Task: estimate the DFT (PBE) result for the (101) surface of α-MoSi2 in I4/mmm.
Answer: surface energy σ 2.19 J/m2

Task: estimate the DD-r2SCANH with spin-orbit coupling result for orthorhombic NaYTiO₄ in #62.
Answer: DD-r²SCANH E_g(min. direct) − E_g(fundamental) 0.11 eV